Simulation summary

Q: What does BEEF-vdW give for the Se_O defect in spinel GeCu2O4 (1 in 16)?
A: The total magnetization of the cell is 0.012 μB and the highest spin moment of any atom is 0.548 μB.

Q: What does rVV10 give for the P_S defect in In6Se5S (#156) (1 in 4) (remark: doubtful)?
A: The total magnetization of the cell is 0.333 μB and the highest spin moment of any atom is 0.062 μB.

Q: What does DFT (r2SCAN) give for the Sb_Te defect (next to 4 Cd) in Mg3Cd3Se4Te2 (#156) (1 in 8) (remark: doubtful: the moment doesn't fit the electron count, so bands are partly filled on this k-mesh)?
A: The total magnetization of the cell is 0.778 μB and the highest spin moment of any atom is 0.236 μB.

Task: estimate the DFT (PBEsol) result for the N_O defect (next to 2 Ge) in YAlGeO5 (#55) (1 in 20).
Answer: total magnetization of the cell 1 μB and highest spin moment of any atom 0.467 μB

Q: What does DFT (PBEsol) give for the Si_S defect in cubic CdS (#216) (1 in 16)?
A: The total magnetization of the cell is 2 μB and the highest spin moment of any atom is 0.326 μB.

Task: estimate the DFT (LDA) result for the Al_Ge defect (3-fold site) in ZrGe2N4 (#160) (1 in 8) (remark: doubtful: the moment doesn't fit the electron count, so bands are partly filled on this k-mesh).
Answer: total magnetization of the cell 0.632 μB and highest spin moment of any atom 0.050 μB

Q: What does PBEsol+U give for the Sb_Zn defect (site 1 of 2) in MgBeZn2Te4 (#156) (1 in 8)?
A: The total magnetization of the cell is 1 μB and the highest spin moment of any atom is 0.216 μB.

Q: What does DFT (r2SCAN) give for the Sn_Bi defect in a sheet of SiBiTe3 (1 in 6) (remark: doubtful)?
A: The total magnetization of the cell is 0.500 μB and the highest spin moment of any atom is 0.074 μB.

Task: estimate the DFT (LDA) result for the neutral V_As defect (site 3 of 4) in ordered Ga0.875Al0.125P0.5As0.5 (#160) (48-atom cell) (remark: doubtful).
Answer: total magnetization of the cell 0.485 μB and highest spin moment of any atom 0.100 μB

Task: estimate the DFT (PBEsol) result for the neutral V_Na defect (site 2 of 2) in Na2ZnO2 (#14) (40-atom cell) (remark: doubtful: the moment doesn't fit the electron count, so bands are partly filled on this k-mesh).
Answer: total magnetization of the cell 0.718 μB and highest spin moment of any atom 0.057 μB

Q: What does DFT (r2SCAN) give for the As_O defect (next to 2 Ca and 4 Sr) in ordered Sr0.75Ca0.25O (#221) (1 in 16)?
A: The total magnetization of the cell is 1 μB and the highest spin moment of any atom is 0.546 μB.

Task: estimate the hybrid DFT (HSE06) result for a neutral Li vacancy in LiMgCl2Br (P21/m) (30-atom cell).
Answer: total magnetization of the cell 1 μB

Task: estimate the TASK result for the Sb_V defect (4-fold site) in Sc2VO5 (#82) (1 in 5).
Answer: total magnetization of the cell 5 μB and highest spin moment of any atom 1.323 μB

Q: What does DFT (LDA) give for the neutral N_i defect in Ga7N2P3As2 (#1) (28-atom cell)?
A: The total magnetization of the cell is 0.912 μB and the highest spin moment of any atom is 0.197 μB.

Task: estimate the vdW-DF2 result for the neutral V_Ba defect in BaLa2FeS5 (#140) (36-atom cell).
Answer: total magnetization of the cell 18 μB and highest spin moment of any atom 3.265 μB

Task: estimate the DFT (LDA) result for the neutral V_Cd defect (site 1 of 2) in ordered Cd0.4Zn0.6S (#8) (30-atom cell) (remark: doubtful).
Answer: total magnetization of the cell 0.477 μB and highest spin moment of any atom 0.144 μB